DFT results

PdCo2V2 (P4/mbm)
functional: r2SCAN with spin–orbit coupling
MAE density: 0.28 MJ/m³
magnetic anisotropy energy (MAE): 0.053 meV per magnetic atom